Simulation summary

PBE run on monoclinic W4NbMoC6 (Cm) (remark: doubtful: it includes the strain energy of another functional's geometry) finished: E_mix (ref. W2MoC3 and W2NbC3, both Cm) = -1.380 meV per atom